DFT-r2SCAN predicts that NbNi2Be3 [No. 31] has a ρ of 6.40 g/cc, a cohesion energy of 4.83 eV per atom and an electronic DOS g(E_F) of 0.457 per eV per atom.
r²SCAN+rVV10 gives KMnFeS3 [No. 20] a formation enthalpy of -1.01 eV per atom.
r²SCANh predicts that Li2ZnBe2Se4 [I-42m] has a formation enthalpy of -0.90 eV per atom.
r²SCAN+U predicts that AgFe5O8 [No. 216] has a ρ of 5.39 g/cc and an energy relative to competing phases of 116 meV/atom.
DFT-r2SCAN predicts that Lu2Ni2Sn [No. 127] has a V/N of 18.5 Å³/atom.
DFT-PBE gives K2O2 [No. 194] a formation enthalpy of -1.00 eV per atom. As measured, K2O2 (Cmce) has a formation enthalpy of -494.1 kJ/mol, or -1.28 eV/atom (298.15 K).
DFT-r2SCAN predicts that SrGaN [No. 129] has a net spin moment of 0.00 μB per atom.
DFT-HSE06 gives Cs2ZrF6 [P63mc] a theoretical minimum direct band gap of 9.32 eV.
DFT-r2SCAN gives Na3MgHP2O8 [No. 2] a net spin moment of 0.00 μB per atom.
DFT-r2SCAN gives KCu3S3 [P4/nmm] a formation enthalpy of -0.53 eV per atom.
DFT-PBEsol gives Na2AgAuS2 [No. 15] a ρ of 5.12 g/cc.
DFT-r2SCAN predicts that Cu3Mg2GaO8 [No. 166] has a theoretical minimum direct band gap of 1.08 eV.
DFT-PBEsol predicts that YMn2B2 [I4/mmm] has a ρ of 6.35 g/cc and an electronic DOS g(E_F) of 0.47 per eV per atom.
DFT-r2SCAN predicts that LaPt3O6 [Cmmm] (remark: the magnetic order is undecided) has a site magnetic moment (max.) of 0.08 Bohr magnetons, a saturation magnetic polarisation J_s of 0.03 T, a magnitude of the spin polarisation P at the Fermi energy of 27 % and an energy advantage of parallel spin alignment over the best alternative arrangement of 2.7 meV per magnetic atom.
G0W0 from HSE06 predicts that Ba5PHF8 [No. 99] has a minimum direct energy gap E_g from HSE06-based G₀W₀ of 4.01 eV and a difference between the lowest direct and fundamental band gaps (E_dir − E_g) from G₀W₀ on top of HSE06 of 0.00 eV.
r²SCAN+rVV10 predicts that KTa2Se6 [No. 71] has a formation enthalpy of -0.80 eV per atom.
DFT-r2SCAN gives Ir2FeAl [No. 225] a ρ of 14.34 g/cc, an energy relative to competing phases of 6 meV/atom, a cohesion energy of 6.24 eV per atom and an electronic DOS g(E_F) of 0.50 per eV per atom.
r²SCAN+U predicts that LiRuWO6 [No. 113] has an energy advantage of parallel spin alignment over the best alternative arrangement of -231 meV per magnetic atom.
DFT-r2SCAN gives ordered MgHf0.5Ti0.5O3 [No. 146] a formation enthalpy of -3.32 eV per atom.
PBEsol+DMFT at 600 K, paramagnetic gives InVCl3 [P63/mmc] (double counting: following, kelvin: 600) a theoretical energy gap of the paramagnetic state from dynamical mean-field theory of 2.2 eV, a maximum persistent local magnetic moment along one axis in the paramagnetic state (DMFT) of 2.9 Bohr magnetons and a maximum root-mean-square z component of the instantaneous local moment in DMFT of 3.01 Bohr magnetons.
DFT-r2SCAN gives Na5VO4(SO4) [No. 4] a ρ of 2.46 g/cc, an energy relative to competing phases of 35 meV/atom and a cohesion energy of 4.52 eV per atom.
DFT-r2SCAN gives Sr2SBr2 [P63mc] a net spin moment of 0.00 μB per atom.
DFT-r2SCAN gives SrAgGe [R32] a formation enthalpy of -0.49 eV per atom.
DD-r²SCANH with spin-orbit coupling gives orthorhombic CaHfO3 a theoretical energy gap of 7.19 eV.